Simulation summary

(101) surface of α-cristobalite SiO2 with a single-silanol density of 4.9 nm⁻², V atom (in Cl2H2NV; bonded to N and 2 Cl, and to O of the surface) of the adsorbed product of the step O-VCl3* + NH3 → O-VCl2(NH2)* + HCl (earlier: VCl4 binds at O-H and loses Cl as HCl), θ = 0.61 nm⁻² | r2SCAN ΔSCF on r2SCAN+rVV10 geometries (remark: its lab check passed, but had no case like this; its calibration, in a metal, may not carry over; the product may have lower forms; less sure, as electrons probably drifted into a level that the hole pulls down; about the mean of a spin-split line; less sure for a transition metal in a compound) | core-level V 2p3/2 binding energy (from the vacuum level of the adsorbate-free surface, calibrated to one measured line): 522.14 eV